Calculated properties

grain boundary diffusion of Pd along the Σ5 (310)[001] symmetric tilt grain boundary in fcc Cu by PBEsol (remark: the same calculation in r2SCAN missed its lab check) => segregation energy, E_seg, with respect to the most stable bulk site in Cu (negative for attraction) -0.46 eV